Computed values

formula  case  functional  remark  free-surface segregation energy from an interstitial site in bulk WSi2 (negative if bound) (solute on the WSi2 fracture surface) [eV]
interstitial B segregated to the tetragonal WSi$_{2}$(110)/TiN(111) interface with Ti termination of the TiN  Γ = 1/0.71 atoms/nm², 4:9 interface supercell, twisted by 0.2°, TiN lattice strained 1.2% and 0.4%  r²SCAN  not checked against measurements; an idealized interface, with no sites tried inside the TiN; the conductor would break within itself first  -2.86
C interstitial at the coincidence-lattice interface between tetragonal WSi$_{2}$(110) and Si-terminated 3C-SiC(111)  Γ = 1/0.71 atoms/nm², 4:9 interface supercell, twisted by 0.2°, SiC lattice strained -1.7% and -2.5%  r²SCAN  not checked against measurements; an idealized interface, with no sites tried inside the SiC  -4.71